DFT results

We ran rVV10 on C2N2S3 in No. 62 (under 4 GPa pressure) and found that its directionally averaged hole effective mass (harmonic mean) is 1.977 m_0.
When SrFeAlSe4 in P4/nbm (at 2 GPa) is calculated with DFT (PBEsol), the DOS within ~0.4 eV of EF is 0.447 states/eV per atom, the electron spin polarization in an energy window around EF is -12.64 %, the largest local spin magnetic moment μ_spin is 3.383 μ_B, the MAE per atom (> 0 for easy axis) is -0.168 meV/atom, the Ku is -1.117 MJ/m³ and the mL (most magnetic element) is 0.068 μ_B.
When In2Al2PAs3 in Cmm2 (-1.5% biaxial strain in the (001) plane) is calculated with HSE03, the calculated Eg is 1.57 eV.
We ran DFT (PBEsol) on CaB2Se4 in No. 66 and found that its total (electronic + ionic) dielectric constant is 10.1.
When Co2AgCu2 in No. 107 is calculated with EAM (force field), the elastic stiffness constant C44 is 63.30 GPa, the Hill-averaged Poisson ratio is 0.359, the longitudinal sound speed in the polycrystalline material is 4.484 km s⁻¹, the polycrystalline transverse sound velocity is 2.101 km s⁻¹ and the elastic-constant Debye temperature TD is 300.5 K.
When NbAg2 in No. 191 is calculated with DFT (PBEsol), the DOS within ~0.2 eV of EF is 0.288 states/eV per atom, the average electron speed at the Fermi level is 5.567 10⁵ m/s, the Voigt–Reuss–Hill shear modulus is 71.23 GPa, the modulus of elasticity (Hill average) is 186.2 GPa, the elastic stiffness constant C11 is 278.3 GPa and the elastic stiffness constant C12 is 116.1 GPa.
When Hf3VFe4 in No. 123 is calculated with DFT (PBEsol), the mean atomic volume is 14.0 A^3/atom.
Experiment gives unstrained La2O3 (hexagonal, P-3m1) a band gap of 5.8 eV. When hexagonal La2O3 in P-3m1 (-2% uniaxial strain along [11-20]) is calculated with PBE0@PBE, the calculated Eg is 6.40 eV.
We ran SOGGA11 on SrRu2O6 in P-31m and found that its mean atomic volume is 14.6 A^3/atom.
When paramontroseite VO2 in Pnma (-2.4% biaxial strain in the (010) plane, other dimensions held) is calculated with PBEsol+DMFT, the highest long-lived on-site d-electron moment in the paramagnetic (PM) phase is 0.678 μ_B, the largest instantaneous d-electron local moment is 1.584 μ_B and the quasiparticle mass enhancement factor m*/mb is 2.065.
When In2Ga2AlSb5 in No. 5 is calculated with HSE06 hybrid DFT, the formation energy from the elements is -0.24 eV/atom.
We ran r2SCAN meta-GGA on Mo5Ru3Ni2 in Cm (at 10 GPa) and found that its mean atomic volume is 13.5 A^3/atom.
We ran WC on CaLaAgSe3 in P21/m and found that its directionally averaged hole effective mass (harmonic mean) is 0.873 m_0.
When TiMoCN in No. 123 is calculated with PET-OMAD-S (machine-learned potential), the frequency of the lowest Γ-point optical mode (negative values denote imaginary frequencies) is 122.7 cm⁻¹.
We ran r2SCAN+D3(BJ)+SOC on Zr6SiSb2 in No. 189 and found that its formation energy from the elements is -0.86 eV/atom.
We ran HSE03 on CsKUBr6 in No. 216 (ε_biax = +1.5% in the (111) plane, all other strains zero) (remark: doubtful: the cells may be in different spin or electronic states, so their differences needn't come from the stated change) and found that its largest local spin magnetic moment μ_spin is 2.043 μ_B.
We ran DFT (PBEsol) on CrRh4CuAl2 in No. 123 and found that its mean atomic volume is 13.0 A^3/atom.
We ran DD-r2SCANH on CaZrSeO6 in No. 149 (lattice fixed to that of CaZrTeO6) and found that its calculated Eg is 4.38 eV.
When Lu2HfN2S2 in I4/mmm is calculated with HSE06 hybrid DFT, the calculated direct gap Eg,dir is 1.769 eV.
When Ag3Cd2AsO6 in No. 12 (under +3.6% shear between [010] and [100]) is calculated with HSE06 hybrid DFT, the mean nearest-neighbour (NN) spacing is 1.980 Å, the shortest Cd–X distance (X in the first shell) is 2.272 Å and the longest Cd bond length in the first coordination shell is 2.337 Å.
We ran optB88-vdW on ordered Cd0.5Zn0.5Pd in No. 225 (remark: without LO-TO splitting) and found that its highest-frequency Γ mode without LO–TO splitting is 174 cm⁻¹.
When CaInAlSe4 in I-4 is calculated with r2SCAN meta-GGA, the electron effective mass is 0.33 m_0.
We ran LAK on SrCaIrRh3 in No. 160 (remark: doubtful: it includes the strain energy of another functional's geometry) and found that its formation energy from the elements is -0.38 eV/atom.
When LaFe2Sn in No. 194 is calculated with PBEsol+DMFT, the highest long-lived on-site d-electron moment in the paramagnetic (PM) phase is 1.367 μ_B, the largest instantaneous d-electron local moment is 2.125 μ_B and the quasiparticle mass enhancement factor m*/mb is 3.075.